Calculated properties

compound	symmetry	case	method	remark	result
K2NaInSb2	Cmce	V_Sb^0 (9-fold site), 24-atom cell	DFT (PBEsol)	doubtful: the moment doesn't fit the electron count, so bands are partly filled on this k-mesh	total spin moment per cell 0.644 μB; max. atomic spin moment ms 0.059 μB
Ti6Ga2O	Fm-3m	neutral Ga vacancy, 36-atom cell	r2SCAN+D3(BJ)	doubtful: the moment doesn't fit the electron count, so bands are partly filled on this k-mesh	total spin moment per cell 3.656 μB; max. atomic spin moment ms 0.175 μB
Y2VO5	C2/c	Ca_V, 1 in 4	TASK	-	total spin moment per cell 1 μB; max. atomic spin moment ms 1.005 μB
zircon-type LuVO4	-	Sr_Lu, 1 in 6	r2SCAN meta-GGA	-	total spin moment per cell 1 μB; max. atomic spin moment ms 0.084 μB
Hf3VO8	C2/m	S substituting for O (site 3 of 3), 1 in 32	r2SCAN meta-GGA	-	total spin moment per cell 4 μB; max. atomic spin moment ms 0.878 μB
Cs2SnCl3Br	I4mm	Sb_Sn, 1 in 5	DFT (PBEsol)	doubtful	total spin moment per cell 0.105 μB; max. atomic spin moment ms 0.028 μB
Mg2PN3	Cmc21	Sb_Mg, 6.25% Sb	DFT (PBEsol)	-	total spin moment per cell 1 μB; max. atomic spin moment ms 0.179 μB
PdIn	Pm-3m	Fe substituting for Pd, 12.5% Fe	HSE12	doubtful	total spin moment per cell 2.5 μB